Computed values

Q: What does DFT-r2SCAN give for Mg2GeSe4 (space group Pnma)?
A: The volume is 24.0 Å³ per atom.

Task: estimate the DFT-r2SCAN result for zinc-blende AlAs (space group F-43m).
Answer: band edge's slope at 300 K (valence edge at a fixed lattice) 0.22 meV/K, band edge's zero point shift (valence edge at a fixed lattice) 44 meV and band edge's shift at 300 K (valence edge at a fixed lattice) 90 meV